Calculated properties

Crystal, Case, Functional, Remark, Result
CH₃C(CH)O* dissociation to CH₃CCH* + O* on the CoSi₂(110) surface exposing both Co and Si, -, r2SCAN+rVV10//rev-vdW-DF2, the same calculation in rev-vdW-DF2 missed its lab check, activation barrier from the adsorbed reactant 0.48 eV
adsorbate-free Mo(110), "band of the scissor of NH2 bonded to two Mo (one mode per cell) at the reacting site before the step NH2* → NH* + H* (earlier: NH2 is adsorbed alone), 1.1 nm² cell", r2SCAN+rVV10, such values missed their lab check in r2SCAN+rVV10, harmonic wavenumber 1541 cm-1; harmonic wavenumber with D in place of H 1136 cm-1